Simulation summary

| Crystal | Symmetry | Case | Functional | Remark | Result |
|---|---|---|---|---|---|
| diamond (Fd-3m) with N_C defects at a concentration of 1.4×10²¹ cm⁻³ (site fraction 0.781%) | - | neutral dopants in a periodic supercell, lattice constants fixed at the undoped r2SCAN values, 3m site symmetry, without SOC | r²SCAN | not checked against measurements | calculated ⟨E⟩ − E_v of the majority-spin impurity band in the bandgap 2.28 eV; calculated lowest energy of the dopant-induced majority-spin band in the gap, referenced to the top of the valence band 2.02 eV; calculated top of the spin-up (majority) in-gap impurity band, referenced to the valence band top 2.44 eV; electron filling of the in-gap majority-spin dopant band 100 %; weight of the majority-spin in-gap impurity states on the N site 27 %; combined contribution of the sites adjacent to the N dopant to the spin-majority defect band in the gap 47 % |
| Ni at the Σ5 (310)[001] symmetric tilt grain boundary in fcc Cu | - | one solute atom per 0.81 nm² | r²SCAN | this method missed its lab check | min E_seg vs. substitutional solute in bulk Cu (E_seg < 0: segregation favored) 0.00 eV |
| Ge | Fd-3m, cubic | under uniaxial compression along [100], all other stress components relaxed | r²SCAN | - | lateral strain normal to both the load axis and [010] at 12% axial compression 4.2 %; lateral strain normal to both the load axis and [010] at 14% axial compression 5.1 %; lateral strain normal to both the load axis and [010] at 16% axial compression 6.1 %; lateral strain normal to both the load axis and [010] at 18% axial compression 7.0 %; lateral strain normal to both the load axis and [010] at 20% axial compression 8.1 %; lateral strain normal to both the load axis and [010] at 22% axial compression 9.1 % |
| Si | - | substitutional zinc (Zn_Si), total magnetic moment 1 μB for q = -1 and 0 μB for q = -2 | r2SCAN + one-dimensional multiphonon theory with HSE06 coupling | the carrier changes its orbital on the way; this level is far from its measurements; other routes probably dominate; such values missed their lab check badly, and real capture can be far faster | direct nonradiative multiphonon electron capture cross section at T = 300 K, initial charge state -1 3.5e-19 cm² |
| polar orthorhombic (Pca21) Hf0.5Zr0.5O2 with Y on 6.25% of the cation sites and F on 3.12% of the anion sites | - | zero external stress, single Hf15Zr15Y2O62F2 SQS cell, lowest-lying free (unconstrained) switching path found, 32-f.u. cell | LDA | not checked against measurements | polarization switching barrier 47.1 meV per formula unit |
| WC | P-6m2 | interstitial O, under 1 bar of O2, if no compound forms | r2SCAN+rVV10 on rescaled r2SCAN geometries | not checked against measurements | log10 of the oxygen solubility (atoms per host atom) at 100 °C -32.1; log10 of the oxygen solubility (atoms per host atom) at 400 °C -20.2; log10 of the oxygen solubility (atoms per host atom) at 800 °C -14.7 |
| bare Ru(0001) | - | ordered monolayer of the phosphonic acid C6H7O3P (R-PO(OH)2 → RPO3H* + ½ H2, R = phenyl), 3.97 molecules per nm², 2 per cell | r2SCAN+rVV10 on rev-vdW-DF2 geometries | not checked against measurements | reaction energy per molecule relative to the uncoated surface and gas-phase molecules (negative = favorable) -2.76 eV; work function of the unfunctionalized surface 5.17 eV |
| the second transition state in the aqueous cleavage of the Si-N bond of Si(OH)3-NH2 (a cluster model of silicon nitride) by F⁻ | - | no further explicit waters, etchant at 1 mol/L, associative path; at this point: Si-N breaks | ωB97M-V/SMD//B3LYP-D4 | - | Wiberg bond index of the Si–N bond to the leaving group 0.13; charge of the central Si in Knizia's intrinsic atomic orbital scheme 1.87 e; IAO atomic charge on the departing N atom -0.82 e |
| N DB with two Si back bonds near the Si2N2O/(001) Si interface | - | 0.9 Å into the amorphous Si2N2O from interface 1, total charge 0, reaction: N-H → bare N + H in a nearby bond | HSE06 | one path at one site in one model; the bonds that change differ from those named; not checked against measurements | forward reaction barrier 2.61 eV |
| monoclinic HfO2 | P2_1/c, monoclinic | hydrogen–hydrogen complex (H_i–H_i), spin-polarized, total moment 1 μB at charge state -1 and 0 μB at charge state -2, not the lowest-energy structure but a metastable one at charge state -1 | HSE06 | one charge is never the lowest (negative U); it has rearranged away from the named sites; the pair isn't bound at some charges; the carrier changes its orbital on the way; the host also self-traps holes; from an extrapolated curve; such barriers missed their lab check, and real ones can be far lower | classical barrier for hole capture at charge state -2 (configuration-coordinate diagram) 0.28 eV |
| the reaction B2* → 2 B* on Si-terminated NbSi2(10-12) | - | - | RPBE//rev-vdW-DF2 | the surface itself rearranges; a lower path, on which other bonds change too, may exist | E_a from the adsorbed reactant 0.91 eV |
| dried amorphous SiO2 substrate with exposed, strained silicon sites and 1.4 × 10¹⁴ free OH groups per cm² | - | O atom (in CH3O3S; bonded to S, and to Si of the surface) of reacted MeSO3H (split into CH3O3S (on Si) and H (on O)), adsorbed at an areal density of 0.69/nm² | r2SCAN on r2SCAN+rVV10 geometries | one small patch, and a learned potential made the glass; the surface is metastable, as it has a lower form; other products may be lower | O Bader charge (ground state) -1.45 e; O Bader charge (core-hole state, incl. hole charge) -0.83 e; ΔN_Bader of the adsorbate (core-hole state minus ground state, overestimates charge transfer) 0.13 |
| GaAs | - | phosphorus substituting for gallium (P_Ga), lowest-energy configuration for each charge state | HSE06 | - | one third of the trace of the isotropic elastic dipole tensor, Tr(P)/3, in the +2 charge state with the Fermi energy at the valence-band edge (positive if the defect expands the lattice) 0.3 eV |
| amorphous Si3N4 slab bearing 4.3 NH2 and 4.3 NH per square nanometer of surface | - | etch step (*N)3Si(NH2) + HF(g) → (*N)2SiF(NH2) + *NH (HF breaking the Si-N back bond), initial d(Si-N) = 1.73, 1.73, 1.79, 1.79 Å at the reacting Si, 1.79 Å bond broken, cell area 1.16 nm² | HSE06-D3(BJ)//r2SCAN+rVV10 | its edge-sharing tetrahedra may be unusually reactive; one patch of a glass that a learned potential made; one site of one small amorphous model; the surface is metastable, as it has a lower form | calculated thin-slab band gap including surface states with the products adsorbed 4.30 eV |
| atomic Br adsorbed on fluorinated α-Al2O3(0001), with 15.3 bridging F per nm² | - | areal density of adsorbates: 0.73 nm⁻² | r2SCAN+rVV10 | not checked against measurements | energy of adsorption, negative when adsorption is favorable -0.16 eV; binding energy relative to ½ Br2 (negative = more stable than ½ Br2) 1.01 eV |
| multilayer MoS2 (N = 4) with an AbA–CaC–AcA–CbC stacking arrangement | - | bottom-up stacking notation, uppercase anions | r2SCAN+rVV10 | - | interlayer spacing between layers 1 and 2 from the bottom (nearest atomic planes) 3.100 Å; interlayer spacing between layers 2 and 3 from the bottom (nearest atomic planes) 3.113 Å; interlayer spacing between layers 3 and 4 from the bottom (nearest atomic planes) 3.100 Å |
| SiH2OC(CH3)(CHC(CH3)(O))* → acac* + SiH2* on the Si-terminated (011) surface of MnP-type RhSi (b < a < c) | - | acac: acetylacetonate | harmonic transition-state theory on optB88-vdW//rev-vdW-DF2 | the same calculation in rev-vdW-DF2 missed its lab check on barriers | log10(k_f/s⁻¹) at 200 °C 3.1; log10(k_f/s⁻¹) at 300 °C 5.2; log10(k_f/s⁻¹) at 400 °C 6.7; log₁₀(k_−1/s⁻¹), reverse step, per site with θ = 1 for each reacting adsorbate, T = 300 °C 11.9 |
| CH3NH adsorbed on Ni-terminated δ-Ni2Si(100) (axes b < a < c) | - | - | RPBE//rev-vdW-DF2 | the same calculation in rev-vdW-DF2 missed its lab check | energy of formation from CH4(g), NH3(g) and H2(g) 0.85 eV |
| Al3Ti | I4/mmm, tetragonal | cobalt substituting for aluminum (Co_Al), Al sublattice 4d, Strukturbericht D0_22 | r²SCAN | not checked against measurements; it's magnetic in only some functionals | ΔE_f relative to the most stable Co site (Al-rich limit set by E_f = 0 for a native defect) 1.81 eV; ΔE_f relative to the most stable Co site (Ti-rich limit set by E_f = 0 for a native defect) 0.00 eV; relative formation energy of Co (most stable site = 0) at chemical potentials midway between the two limits 0.48 eV |
| C49 TiSi2 | - | - | TASK | not checked against measurements | Sharvin conductance per unit area through the (001) plane 0.380 ×10¹⁵ S/m²; Sharvin conductance per unit area through the (100) plane 0.359 ×10¹⁵ S/m²; Sharvin conductance per unit area through the (010) plane 0.209 ×10¹⁵ S/m²; Sharvin conductance per unit area through the (110) plane 0.353 ×10¹⁵ S/m²; Sharvin conductance per unit area through the (101) plane 0.379 ×10¹⁵ S/m²; Sharvin conductance per unit area through the (011) plane 0.373 ×10¹⁵ S/m² |
| gas-phase dissociation nBuNH2 → CH3CH2CH2CHNH2 + H | - | parent molecule: butylamine | r2SCAN-D4//ωB97X-D3(BJ) | not checked against measurements | bond dissociation energy at 0 K 3.66 eV |
| GaN | - | potassium substituting for gallium (K_Ga), total magnetic moment 1 μB for q = +1 and 2 μB for q = 0 | r²SCAN | the spin is unsure; may be a broken-symmetry spin state; such energies were too low in their lab check | vertical PL energy, conduction band electron captured by the defect at q = +1 1.77 eV; vertical optical ionization energy, hole to the valence band, initial charge state +1 0.60 eV |
| oxygen vacancy (V_O) in amorphous indium gallium zinc oxide with In:Ga:Zn = 1:1:4 | - | model 4 (156 atoms/cell) | r2SCAN + transition-state theory | a learned potential made the glass; not checked against measurements | log10 of the defect diffusivity in cm²/s, charge +2, 100 °C -20.3; log10 of the defect diffusivity in cm²/s, charge +2, 200 °C -16.2; log10 of the defect diffusivity in cm²/s, charge +2, 300 °C -13.4; log10 of the defect diffusivity in cm²/s, charge +2, 400 °C -11.4 |
| Li2IrIn | F-43m, cubic | - | r2SCAN with spin–orbit coupling | not checked against measurements | EPC constant λ 0.281; transport lambda from the Eliashberg transport spectral function, 2∫α²_trF(ω)/ω dω 0.279; logarithmic mean phonon energy, ω_log 11.6 meV |
| P substituting for Ni at the Σ9 (221)[1-10] symmetric tilt grain boundary in CsCl-type NiAl | - | 4.06 solute atoms per nm² | r2SCAN + Landauer transport | this method missed its lab check on pure metals' clean boundaries; a lower structure may exist; may not be converged | solute contribution to the specific grain boundary resistance 0.16 fΩ m²; specific resistance 1.28 fΩ m²; R̄ 57.5 %; specific Landauer conductance (per unit area) 0.4505 ×10¹⁵ S/m² |
| c-In2O3 | - | tin substituting for indium (Sn_In), In(S6) site, q = +1, without phonon-carrier scattering, n_def = 1e20 cm⁻³ | r2SCAN + T-matrix and Boltzmann transport | this method missed its lab check on dopants that give free carriers; the defect's scattering is probably a little low | lattice thermal conductivity (LTC) at T = 200 K 22.9 W/(m K); lattice thermal conductivity (LTC) at T = 400 K 9.56 W/(m K); lattice thermal conductivity (LTC) at T = 600 K 6.30 W/(m K) |
| the reaction CHNHC* → CHNC* + H* on Ir(111) | - | - | r2SCAN+rVV10//rev-vdW-DF2 | not checked against measurements | energy change of the surface reaction, each species adsorbed on its own 0.22 eV |
| sinoite (Si2N2O) | - | vacancy–oxygen complex (V_Si–O_N), charge 0, spin 1/2, about C1 symmetry, nucleus: Si with 1 O at 1.62 Å and 3 N at 1.70 to 1.89 Å, 3.08 Å from the atom with the most spin | PBEsol on HSE06 geometries | the isotropic part lacks core polarization | Fermi-contact hyperfine coupling a for silicon-29 -30.3 MHz; anisotropic part b of the silicon-29 hyperfine interaction (where A∥ = a + 2b) -3.41 MHz |
| bare TiN(100) versus amorphous Si3N4 with 4.3 NH2 and 4.3 NH per nm² | - | initial uptake of bis(ethylcyclopentadienyl)ruthenium after the inhibitor pivalic acid (100 Pa; a layer with a one-molecule gap in each cell wherever it stays), precursor at 10 Pa | transition-state theory on r2SCAN+rVV10 (no better than guessing on published processes) | this method missed its lab check on sticking probabilities; first steps on ideal surfaces, not a film's selectivity; one patch of a glass that a learned potential made; the slab has a lower form; this approach missed its lab check on selectivity; uptake on Si3N4 may be too high; uptake on TiN(100) may be too low | log10 of the uptake rate ratio, TiN(100) versus Si3N4, 150 °C -40.5; log10 of the uptake rate ratio, TiN(100) versus Si3N4, 250 °C -32.6; log10 of the uptake rate ratio, TiN(100) versus Si3N4, 350 °C -27.3 |
| amorphous In-Ga-Zn-O (In:Ga:Zn = 4:1:1) | - | O atom (bonded to 4 In; 2.34 Å from the defect) at an O vacancy (charge +2; the missing O was bonded to 3 In and 1 Ga; nearest metals Ga at 1.6 Å, In at 2.1 Å, In at 2.5 Å, In at 2.8 Å and In at 3.3 Å) | r²SCAN | such values missed their lab check; a learned potential made the glass | nuclear quadrupole coupling constant C_Q of ¹⁷O 2.18 MHz; asymmetry parameter η of the electric field gradient tensor 0.48 |
| Mo | Im-3m, cubic | Mo-site Os at the energy barrier top for 1/2[11-1] shear on (112) | RPBE on r2SCAN geometries | not checked against measurements | ΔE_seg (site adjacent to the fault plane, nearest position, negative = segregation favored) -0.574 eV |
| gaseous RuOF2 | - | p = 10 Pa, p(N2) = 100 Pa | unimolecular rate theory on ωB97M(2)//PBE0-D3(BJ) | the same calculation in ωB97M-V missed its lab check on main-group rates; the fastest channel needs a change of spin, so may be far slower; a ground state's spin is unsure | log k upper limit (base 10, k in s⁻¹) for total one-step unimolecular decomposition at 100 °C -43.4; log k upper limit (base 10, k in s⁻¹) for total one-step unimolecular decomposition at 200 °C -31.6; log k upper limit (base 10, k in s⁻¹) for total one-step unimolecular decomposition at 300 °C -23.9; log k upper limit (base 10, k in s⁻¹) for total one-step unimolecular decomposition at 400 °C -18.6 |